DFT results

r²SCAN+rVV10 predicts that Zr3As (P42/n) has a theoretical density of 7.03 g/cm3, an E_hull (compound itself excluded from the hull) of -51 meV/atom, a cohesive energy of 6.10 eV atom⁻¹ and a Fermi-level density of states of 0.68 per eV per atom.
r²SCAN+rVV10 gives Rb3KCdCl6 (R-3c) a theoretical density of 3.11 g/cm3, an E_hull (compound itself excluded from the hull) of -10 meV/atom and a cohesive energy of 3.25 eV atom⁻¹.
r²SCAN+rVV10 gives Sr2SeS (R-3m) a theoretical density of 4.13 g/cm3, an E_hull (compound itself excluded from the hull) of 6 meV/atom and a cohesive energy of 4.85 eV atom⁻¹.
DFT (LDA) gives Ca2Pd2Al (C2/c) a theoretical density of 5.23 g/cm3, an E_hull (compound itself excluded from the hull) of -33 meV/atom and a Fermi-level density of states of 0.34 per eV per atom.
r²SCAN+rVV10 predicts that TiSi2O6 (C2/c) has a theoretical density of 2.78 g/cm3, an E_hull (compound itself excluded from the hull) of 65 meV/atom and a cohesive energy of 6.59 eV atom⁻¹.
DFT-r2SCAN gives Y3Ni19B10 (C2/m) a theoretical density of 7.63 g/cm3, an E_hull (compound itself excluded from the hull) of 13 meV/atom, a cohesive energy of 5.51 eV atom⁻¹ and a Fermi-level density of states of 0.51 per eV per atom.
DFT-PBEsol predicts that Y3SbTe2 (C2/m) has a theoretical density of 6.29 g/cm3, an E_hull (compound itself excluded from the hull) of 6 meV/atom and a Fermi-level density of states of 0.46 per eV per atom.
DFT-r2SCAN gives SrYGa3O7 (Cmm2) a theoretical density of 5.00 g/cm3, an E_hull (compound itself excluded from the hull) of 32 meV/atom and a cohesive energy of 5.50 eV atom⁻¹.
DFT-HSE06 gives La3NdO6 (R-3) a theoretical density of 6.04 g/cm3 and an E_hull (compound itself excluded from the hull) of 19 meV/atom.
r²SCAN+rVV10 predicts that Ga2Se3 (gallium(III) selenide) (R-3m) has a theoretical density of 5.75 g/cm3, an E_hull (compound itself excluded from the hull) of 162 meV/atom and a cohesive energy of 3.37 eV atom⁻¹. Experiment gives Ga2Se3 (phase not stated) a cohesive energy of 3.37 eV per atom (heats of formation).
DFT (LDA) gives YCo(CN)6 (yttrium hexacyanocobaltate) (P63/mmc) a theoretical density of 1.70 g/cm3 and an E_hull (compound itself excluded from the hull) of 329 meV/atom.
DFT-r2SCAN predicts that Sr5Mn5O13 (P4/m) has a theoretical density of 5.45 g/cm3, an E_hull (compound itself excluded from the hull) of 4 meV/atom and a cohesive energy of 5.33 eV atom⁻¹.
DFT-r2SCAN gives Heusler LiAg2In (Fm-3m) a theoretical density of 7.90 g/cm3, an E_hull (compound itself excluded from the hull) of -16 meV/atom, a cohesive energy of 2.64 eV atom⁻¹ and a Fermi-level density of states of 0.27 per eV per atom.
DFT-r2SCAN gives Zr3Pd12Cd (P4/mmm) a theoretical density of 10.79 g/cm3, an E_hull (compound itself excluded from the hull) of -4 meV/atom, a cohesive energy of 4.94 eV atom⁻¹ and a Fermi-level density of states of 0.22 per eV per atom.
DFT-r2SCAN predicts that Nb5Al (Cmmm) has a theoretical density of 7.71 g/cm3, an E_hull (compound itself excluded from the hull) of 43 meV/atom, a cohesive energy of 6.09 eV atom⁻¹ and a Fermi-level density of states of 0.84 per eV per atom.
r²SCAN+rVV10 gives ordered SbTe0.5S2.5 (Cmcm) a theoretical density of 3.69 g/cm3, an E_hull (compound itself excluded from the hull) of 120 meV/atom and a cohesive energy of 3.01 eV atom⁻¹.